At the r²SCAN level, hexagonal YLiAsH (space group #187) shows an E_form of -1.11 eV per atom.
At the r2SCAN+rVV10 level, orthorhombic HfLiNSe (space group #59) shows an E_form of -1.75 eV per atom.